First-principles data

We ran r2SCAN+rVV10 on the titanium molybdenum telluride Ti2MoTe6 [C2/m, no. 12] and found that its average nearest-neighbor distance around Ti (CN = 8) is 2.952 Å.
We ran GGA-PBEsol on the Hf-Rh-Zn compound Hf2RhZn [Fm-3m, no. 225] (remark: without LO-TO splitting) and found that its highest-frequency Γ mode without LO–TO splitting is 171 cm⁻¹.
When LiFeF6 [R-3] is calculated with LDA+U (remark: doubtful: it relaxed to a cell whose proportions differ from the given one's by over 8%; without LO-TO splitting), the highest-frequency Γ mode without LO–TO splitting is 687 cm⁻¹.
When MgCd2SSe2 [Cmc2_1, no. 36] is calculated with r2SCAN+SOC, the hole effective mass mh* harmonically averaged over directions is 0.487 m₀.